{"formula": "SrMgOTe", "sg": "P63mc", "xc": "DFT (PBEsol)", "θD^el [K]": 269.6}
{"formula": "Sc3Se2P2", "sg": "C2/m", "xc": "DFT (PBEsol)", "θD^el [K]": 336.0}
{"formula": "Al6P2AsSb3", "sg": "P3m1", "xc": "DFT (PBEsol)", "θD^el [K]": 341.1}
{"formula": "AgSbS", "sg": "Pmn21", "xc": "hybrid DFT (HSE06)", "θD^el [K]": 165.5}
{"formula": "Sc4BiSb3", "sg": "Cmmm", "xc": "hybrid DFT (HSE06)", "θD^el [K]": 286.4}
{"formula": "Cs3RbSe2", "sg": "P-4m2", "xc": "DFT (LDA)", "θD^el [K]": 98.35}
{"formula": "ScAgS2", "sg": "P-3m1", "xc": "BEEF-vdW", "θD^el [K]": 210.8}
{"formula": "LaGaAl", "sg": "P-6m2", "xc": "DFT (PBEsol)", "θD^el [K]": 350.0}
{"formula": "In2Ga3BP6", "sg": "Pmm2", "xc": "PET-OMat-S (machine-learned potential)", "θD^el [K]": 387.8}
{"formula": "Y3LuO6", "sg": "P3m1", "xc": "DFT (PBEsol)", "θD^el [K]": 383.7}
{"formula": "NaLi3Te2", "sg": "P-4m2", "xc": "DFT (PBEsol)", "θD^el [K]": 230.6}
{"formula": "NbMo5PtAl", "sg": "Pmm2", "xc": "DFT (PBEsol)", "θD^el [K]": 444.1}
{"formula": "Ti3Ge", "sg": "Cmcm", "xc": "DFT (PBEsol)", "θD^el [K]": 434.2}
{"formula": "Al5P3As2", "sg": "Imm2", "xc": "PET-MAD-S 1.6+D3(BJ) (machine-learned potential)", "θD^el [K]": 465.3}
{"formula": "AlFeB2O6", "sg": "R-3", "xc": "HISS", "remark": "not the ground state", "θD^el [K]": 940.6}
{"formula": "Be2HgZnS4", "sg": "R3m", "xc": "DFT (PBEsol)", "θD^el [K]": 348.9}
{"formula": "Pt4ZnCuAl2", "sg": "Cmmm", "xc": "DFT (PBEsol)", "θD^el [K]": 341.6}
{"formula": "Mg3Al2O6", "sg": "R3m", "xc": "DFT (PBEsol)", "θD^el [K]": 629.0}
{"formula": "CdGaPSe", "sg": "R3m", "xc": "DFT (PBEsol)", "θD^el [K]": 279.3}
{"formula": "ZrRhSi", "sg": "Pnma", "xc": "DFT (PBEsol)", "θD^el [K]": 481.2}
{"formula": "MgPtTe", "sg": "F-43m", "xc": "DFT (PBEsol)", "θD^el [K]": 221.9}
{"formula": "Ca3PIBr2", "sg": "P4/mmm", "xc": "DFT (PBEsol)", "θD^el [K]": 278.7}
{"formula": "Ba2PtO4", "sg": "Cmmm", "xc": "DFT (PBEsol)", "θD^el [K]": 283.7}
{"formula": "Si4GeSn3", "sg": "P2", "xc": "GFN1-xTB (tight binding)", "θD^el [K]": 255.3}